Computed values

Crystal  Space group  Functional  Result
hexagonal PdCa2  P-62m, #189  DFT-r2SCAN  average Bader charge of Ca 1.23 e; average Bader charge of Pd -2.46 e
rhombohedral MnPbTl2Br6  R-3, #148  r²SCAN+U+rVV10  average Bader charge of Tl 0.72 e; average Bader charge of Pb 1.21 e; average Bader charge of Mn 1.36 e; average Bader charge of Br -0.67 e
Sr3CeFe2O9  P-3m1  r²SCAN+U  average Bader charge of Sr 1.64 e; average Bader charge of Ce 2.31 e; average Bader charge of Fe 1.96 e; average Bader charge of O -1.24 e
cubic Al20Ti2Ca  Fd-3m, #227  DFT-r2SCAN  average Bader charge of Ca 1.27 e; average Bader charge of Ti 0.73 e; average Bader charge of Al -0.14 e
triclinic C22H15NOS  P-1, #2  r²SCAN+rVV10  average Bader charge of C 0.06 e; average Bader charge of H 0.06 e; average Bader charge of O -1.16 e; average Bader charge of N -1.23 e; average Bader charge of S 0.26 e
tetragonal Pt2PdY2  P4/mbm, #127  DFT-r2SCAN  average Bader charge of Y 1.80 e; average Bader charge of Pd -0.67 e; average Bader charge of Pt -1.47 e
Rh2InGe  Pmmn  DFT-r2SCAN  average Bader charge of Rh -0.56 e; average Bader charge of In 0.63 e; average Bader charge of Ge 0.49 e
hexagonal In3ZnSc5  P63/mcm, #193  DFT-r2SCAN  average Bader charge of Sc 1.41 e; average Bader charge of Zn -1.01 e; average Bader charge of In -2.01 e
TiNb2Si2  P4/mbm  DFT-r2SCAN  average Bader charge of Ti 1.20 e; average Bader charge of Nb 0.68 e; average Bader charge of Si -1.28 e
monoclinic Zn9Au3La  C2/m, #12  DFT-r2SCAN  average Bader charge of La 1.48 e; average Bader charge of Au -0.89 e; average Bader charge of Zn 0.13 e
Cu2Zn  I41/amd  DFT-r2SCAN  average Bader charge of Cu -0.10 e; average Bader charge of Zn 0.19 e
Ba4CaZr5O15  I-42m  DFT-r2SCAN  average Bader charge of Ba 1.57 e; average Bader charge of Ca 1.65 e; average Bader charge of Zr 2.64 e; average Bader charge of O -1.41 e